a (210)-oriented B20 FeGe surface (space group #198) was studied in r2SCAN, where its surface energy per unit area equals 1.22 J m⁻².

a (12-32)-oriented Ca3Al2O6 surface (space group #146) was studied in r2SCAN+rVV10, where its surface energy per unit area equals 1.47 J m⁻².

Within r2SCAN+rVV10, a (101)-oriented LiSiF5 surface (space group #2) is found to have a surface energy per unit area of 0.41 J m⁻².

a (001)-oriented Li13Ni9O22 surface (space group #2) was studied in r2SCAN, where its surface energy per unit area equals 1.12 J m⁻².

Within r2SCAN, a (100)-oriented YAg2In surface (space group #225) is found to have a surface energy per unit area of 1.21 J m⁻².

a (103)-oriented SmCo2Si2 surface (space group #139) (NSP calculation) was studied in r2SCAN, where its surface energy per unit area equals 1.82 J m⁻².

a (110)-oriented CeIrSi3 surface (space group #107) was studied in r2SCAN, where its surface energy per unit area equals 1.51 J m⁻².

Within r2SCAN+rVV10, a (102)-oriented In4Sb2Se9 surface (space group #11) (remark: perhaps lowered by a distortion) is found to have a surface energy per unit area of 0.39 J m⁻².

Within r2SCAN+rVV10, a (102)-oriented MgAl2Te4 surface (space group #82) is found to have a surface energy per unit area of 0.57 J m⁻².

Within r2SCAN, a (112)-oriented LaMg8Al4 surface (space group #139) is found to have a surface energy per unit area of 0.88 J m⁻².

The (100) surface of filled skutterudite LaRu4As12 (space group Im-3) was studied in r2SCAN, where its surface energy per unit area equals 1.12 J m⁻².

Within r2SCAN, the (001) surface of Ag8Zn4Sc3NbF28 (space group P1) is found to have a surface energy per unit area of 0.44 J m⁻².

Within r2SCAN, a (21-1)-oriented ZrTi12Sn3O32 surface (space group #5) is found to have a surface energy per unit area of 1.24 J m⁻².

Within r2SCAN+rVV10, a (10-14)-oriented CaPbTe2 surface (space group #166) is found to have a surface energy per unit area of 0.39 J m⁻².

Within r2SCAN, a (110)-oriented PdAlSn surface (space group #216) is found to have a surface energy per unit area of 1.00 J m⁻².

a (100)-oriented RbVN2 surface (space group #122) was studied in r2SCAN+rVV10, where its surface energy per unit area equals 1.54 J m⁻².

a (100)-oriented ordered Ga0.2Al0.8Sb surface (space group #44) was studied in r2SCAN+rVV10, where its surface energy per unit area equals 0.75 J m⁻².

The (11-2) surface of Pd13Ga5 (space group C2/m) was studied in r2SCAN, where its surface energy per unit area equals 1.39 J m⁻².

Within r2SCAN, the (0001) surface of V3Ru4Si (space group R-3m) is found to have a surface energy per unit area of 2.53 J m⁻².

Within r2SCAN, the (101) surface of YBi17In6O36 (space group P1) is found to have a surface energy per unit area of 0.42 J m⁻².

A (100) slab of chernovite (YAsO4) was studied in r2SCAN, where its surface energy per unit area equals 0.71 J m⁻².

a (10-10)-oriented ZrMn6Ge6 surface (space group #191) was studied in RPBE, where its surface energy per unit area equals 1.41 J m⁻².

Within r2SCAN, the (10-10) surface of HfZr3 (space group P63/mmc) is found to have a surface energy per unit area of 1.84 J m⁻².

a (112)-oriented TbFe2GeN surface (space group #63) was studied in r2SCAN, where its surface energy per unit area equals 1.39 J m⁻².